First-principles data

With DFT-r2SCAN, we obtain for orthorhombic Ag2Ca (space group Cmcm, orthorhombic) a Ca-3d N(E_F) per eV per Ca atom of 0.48 and an Ag-4d N(E_F) per eV per Ag atom of 0.035.